hybrid DFT (HSE06) run on Sn3BiLa2O6Br3 (Cm, no. 8) finished: average bond length from La to its 4 closest atoms = 2.395 Å, average bond length from Bi to its 4 closest atoms = 2.246 Å